First-principles data

bare (0001) face of ruthenium, reaction BuCN → C5H8N* + H* (by C-H scission; BuCN = pentanenitrile), simulation cell cross-section 1.01 nm² by r2SCAN+rVV10 (remark: this method missed its lab check on barriers) => activation barrier from the adsorbed state 0.75 eV, apparent barrier (transition state vs. separated reactants) -1.73 eV
α-cristobalite SiO2(101) with 4.9 single silanols per nm², etch step (*O)Si(OH)3 + H2O(g) → *OH + Si(OH)4(g) (H2O breaking the last Si-O back bond, with a neighbouring group of the surface as the proton's relay; once the site has reacted with 2 H2O), 1.63 nm² cell by HSE06-D3(BJ)//r2SCAN+rVV10 with a ωB97M-V cluster correction (remark: r2SCAN+rVV10 missed its lab check on barriers) => activation energy from the adsorbed state 1.72 eV, E(TS) − E(separated reactants) 1.06 eV, Ea,rev (from adsorbed products) 1.45 eV
clean Si(001)-2×1, calculated in a cell of four dimers, reaction SiH3CH3(g) → SiH2CH3* + H* (dissociative adsorption) at the two atoms of one dimer (bare Si and bare Si), periodic surface cell, 1.18 nm² by RPBE//r2SCAN+rVV10 (remark: r2SCAN+rVV10 missed its lab check on barriers) => activation energy from the adsorbed state 0.18 eV, apparent activation energy (TS relative to the separated reactants) 0.27 eV, reverse barrier 1.93 eV, max(Ej − Ei) over all states i and later states j of the reaction path 0.27 eV
amorphous HfO2 with 6.7 OH/nm², reaction C5H7O2* + H* → Hacac at a full inhibitor layer of acetylacetone (enol) (bound by Hacac + OH* → C5H7O2* + H2O; 3.3 per nm²), simulation cell cross-section 1.19 nm² by r2SCAN+rVV10 (remark: this method missed its lab check on layers' densities and losses; one patch of a glass that a learned potential made) => activation energy 1.56 eV, reaction energy with products adsorbed 1.14 eV, ΔE_rxn (separated products) 2.77 eV, desorption energy of the gaseous by-product 1.63 eV
hydroxylated α-Al2O3 substrate, (0001) face, bridging OH site density 15.3 nm⁻², reaction O-H* + Ta(NMe2)5 → O-Ta(NMe2)4* + HNMe2 (first ligand exchange), periodic surface cell, 1.37 nm² by rev-vdW-DF2//r2SCAN+rVV10 (remark: r2SCAN+rVV10 missed its lab check on barriers) => activation energy from the adsorbed state 1.34 eV, apparent activation energy (TS relative to the separated reactants) 0.59 eV, Ea,rev (from adsorbed products) 0.13 eV
β-Si3N4(0001) with 6.0 OH and 6.0 NH per nm², etch step (*N)2(*NH)SiF + HF(g) → (*N)(*NH)SiF2 + *NH (HF breaking the Si-N back bond (to *N)), 1.50 nm² cell by HSE06-D3(BJ)//r2SCAN+rVV10 (remark: r2SCAN+rVV10 missed its lab check on barriers; the saddle may be that of another motion; the surface is metastable, as it has a lower form) => activation energy from the adsorbed state 1.33 eV, E(TS) − E(separated reactants) 0.85 eV, reverse barrier 0.58 eV
Si0.5Ge0.5(100)-(2×1) surface, each dimer atom capped by one Cl, etch step (*Si)SiCl3 + H(g) → *Si• + SiHCl3(g) (H• breaking the last Si-Si back bond; once the site has reacted with 2 Cl2), 1.22 nm^2 surface supercell by RPBE//r2SCAN+rVV10 (remark: r2SCAN+rVV10 missed its lab check on barriers; includes the strain of a crowded layer; one random arrangement of the alloy; semilocal DFT tends to lower or remove radicals' barriers; the saddle covers only part of the step) => activation energy from the adsorbed state 0.45 eV, energy of the transition state relative to the isolated reactants 0.52 eV, overall barrier including desorption (largest rise from any state to a later one) 0.52 eV
AlN(10-10), with one NH2 on each top Al and one H on each top N, reaction N-AlMe(OiPr)* + N → N-Al(OiPr)(CH2)* + NH (hydrogen abstraction by a radical; following N-H* + AlMe2(OiPr) → N-AlMe(OiPr)* + CH4; the grafted Al is bonded to one N and one NH2 of the surface), 0.93 nm² cell by RPBE//r2SCAN+rVV10 (remark: not checked against measurements) => activation energy from the adsorbed state 0.62 eV, ΔE‡ relative to separated reactants 0.66 eV, activation barrier for the reverse reaction, starting from the adsorbed products 0.12 eV, overall energy barrier including desorption (largest rise from any state to a subsequent one) 0.66 eV
amorphous Si2N2O with 1.7 NH2, 3.4 OH and 3.4 NH per nm², reaction O-H* + HfCl4 → O-HfCl3* + HCl, 1.18 nm² cell by optB88-vdW//r2SCAN+rVV10 (remark: r2SCAN+rVV10 missed its lab check on barriers; includes a surface proton's move; its edge-sharing tetrahedra may be unusually reactive; one patch of a glass that a learned potential made; the saddle may be that of another motion; the slab has a lower form) => activation barrier from the adsorbed state 0.91 eV
H-terminated 4H-SiC(0001) (one H per surface Si atom), etch step (*C)3SiH + CH3(g) → (*C)3Si• + CH4(g) (CH3• taking H), supercell cross-section 0.98 nm² by HSE06-D3(BJ)//r2SCAN+rVV10 with a CCSD(T) cluster correction (remark: this method missed its lab check on barriers; on the hexagonally stacked one of this polytype's two terraces; semilocal DFT tends to lower or remove radicals' barriers) => activation energy from the adsorbed state 0.31 eV, E(TS) − E(separated reactants) 0.21 eV, Ea,rev (from adsorbed products) 0.94 eV, overall energy barrier (largest increase from any state to a subsequent one, including desorption) 0.31 eV
hydrogen-free a-SiOC containing 9 at.% carbon (Si42C10O64 cell), reaction Si-O + HF → Si-F + H-O of one molecule with one Si-O bond, bond with min. ETS among those tested by r2SCAN on r2SCAN+rVV10 geometries (remark: barely checked against measurements; the glass is a bond-switching model; probably about 0.2 eV too low, to judge by coupled cluster on molecules) => activation energy Ea from the lowest-energy pre-reaction state at the bond 0.39 eV
clean TiN(100) surface, reaction MoF6 → MoF5* + F* at a full inhibitor layer of butylphosphonic acid (bound by BuPO3H2 → PC4H10O3* + ½ H2; 5.6 per nm²), simulation cell cross-section 1.78 nm² by optB88-vdW//r2SCAN+rVV10 (remark: not checked against measurements; from a constrained structure, not a true saddle; its electronic state is in doubt; the adsorbed precursor is ionized, so this holds only at about one per cell) => activation barrier from the adsorbed state 6.63 eV
clean α-MoO3(010) surface, ligand transfer O* + TiF4 → O-TiF3* + F*, which hands F to a top Mo atom (originally bonded to 6 O), 1.29 nm^2 surface supercell by r2SCAN+rVV10 (remark: not checked against measurements; a lower path may exist; the slab may be too thin) => activation energy from the adsorbed state 0.93 eV, energy of the transition state relative to the isolated reactants 0.39 eV, reverse barrier 0.09 eV, largest cumulative energy rise between any state and a later one on the reaction pathway 0.93 eV
H-covered Ge(110) with one adatom bound to each topmost Ge, etch step (*Ge)(*GeH)2GeH + MeOH(g) → (*Ge)(*GeH)2Ge(OCH3) + H2(g) (MeOH replacing H), supercell cross-section 1.36 nm² by HSE06-D3(BJ)//r2SCAN+rVV10 with a ωB97M-V cluster correction (remark: r2SCAN+rVV10 missed its lab check on barriers) => activation energy from the adsorbed state 1.94 eV, E(TS) − E(separated reactants) 1.72 eV, Ea,rev (from adsorbed products) 1.85 eV, overall energy barrier (largest increase from any state to a subsequent one, including desorption) 1.94 eV
W(110) + 3.5 Cl nm⁻² (terrace), etch step *WO + *Cl → WOCl(g) (the W is an adatom, and takes Cl from the terrace), 1.13 nm^2 surface supercell by r2SCAN+rVV10 (remark: not checked against measurements) => activation barrier 0.57 eV, reverse activation barrier relative to the adsorbed products 1.35 eV
GaN(0001), with OH on three in four of the top Ga atoms and H2O on the rest, reaction O-H* + SiMe3(NMe2) → O-SiMe3* + HNMe2 (SiMe3(NMe2) = (dimethylamino)trimethylsilane), 1.05 nm² cell by optB88-vdW//r2SCAN+rVV10 (remark: r2SCAN+rVV10 missed its lab check on barriers; the polar slab has an unscreened field; the saddle may be that of another motion; the slab has a lower form) => activation barrier from the adsorbed state 1.35 eV, apparent barrier (transition state vs. separated reactants) 0.57 eV
amorphous Ta2O5 with 4.7 OH per nm², carrying the product of O-H* + Ru(tmm)(CO)3 → O-Ru(CO)3(tmm·H)*, reaction Ru(CO)3(tmm·H)* + H2 → RuH(CO)3* + tmm·H2, 1.27 nm² cell by ωB97M-V//r2SCAN+rVV10 (remark: not checked against measurements; one patch of a glass that a learned potential made; the slab has a lower form) => activation barrier from the adsorbed state 1.73 eV, apparent barrier (transition state vs. separated reactants) 1.35 eV, adsorbed-product state energy with respect to the isolated reactants -1.05 eV, energy of the separated products relative to the separated reactants 0.18 eV, desorption energy of the gaseous by-product 1.23 eV
amorphous TiO2 with 4.1 OH/nm², reaction Si(nPr)(OMe)3 → Si(nPr)(OMe)2* + OMe* (Si(nPr)(OMe)3 = trimethoxy(propyl)silane), simulation cell cross-section 1.46 nm² by optB88-vdW//r2SCAN+rVV10 (remark: r2SCAN+rVV10 missed its lab check on barriers; one patch of a glass that a learned potential made) => activation barrier from the adsorbed state 0.34 eV, apparent barrier (transition state vs. separated reactants) -1.15 eV
Mo(110), with half a layer of O in threefold hollows (2×1), reaction BuSH → SBu* + H* (by S-H scission, with the H going to the surface's O; BuSH = butanethiol), 1.12 nm² cell by RPBE//r2SCAN+rVV10 (remark: r2SCAN+rVV10 missed its lab check on barriers) => activation barrier from the adsorbed state 0.32 eV, apparent barrier (transition state vs. separated reactants) 0.35 eV
α-AlF3(01-12) plus one AlF3 unit, ligand transfer F* + Si(CH3)4 → CH3* + SiF(CH3)3, which hands CH3 to the added Al atom (originally bonded to 5 F), 1.92 nm^2 surface supercell by ωB97M-V//r2SCAN+rVV10 (remark: r2SCAN+rVV10 missed its lab check on barriers; a higher saddle may lie on the way; the barrier may be largely the molecule's release from another site) => activation energy from the adsorbed state 1.47 eV, energy of the transition state relative to the isolated reactants 0.59 eV, reverse activation barrier relative to the adsorbed products 1.66 eV
H-covered Si(001)-2×1 with unrebonded SB steps, reaction Cl(g) + H* → HCl(g) (abstraction by a radical) at a surface Si atom at a step's edge, 4.73 nm² cell by RPBE//r2SCAN+rVV10 (remark: r2SCAN+rVV10 missed its lab check on barriers; a barrierless path may exist; an electron probably moves on adsorption; other bonds change too; the surface has already gained unpaired spins) => activation energy from the adsorbed state 0.92 eV
(010) YF3, ligand transfer F* + SiHCl(CH3)2 → Cl* + SiHF(CH3)2, which hands Cl to a top Y atom (originally bonded to 8 F), 1.66 nm^2 surface supercell by RPBE//r2SCAN+rVV10 (remark: r2SCAN+rVV10 missed its lab check on barriers; this method's largest rise lies between other states) => activation energy from the adsorbed state 0.95 eV, energy of the transition state relative to the isolated reactants 1.27 eV, reverse activation barrier relative to the adsorbed products 1.07 eV, overall barrier including desorption (largest rise from any state to a later one) 1.36 eV